Simulation summary

| Formula | Space group | Theory | Remark | Hill-averaged shear modulus GH [GPa] | Polycrystalline Young's modulus (Hill) [GPa] | Voigt-Reuss-Hill Poisson ratio ν_VRH | Aggregate compressional wave velocity VP [km/s] | Transverse sound velocity vt of the polycrystalline aggregate [km/s] | θD from elastic constants [K] |
|---|---|---|---|---|---|---|---|---|---|
| Co-Cu-Ag compound CoCuAg8 | Cmmm, no. 65 | PET-OMat-S (machine-learned potential) | not the ground state | 26.19 | 71.86 | 0.372 | 3.605 | 1.629 | 214.5 |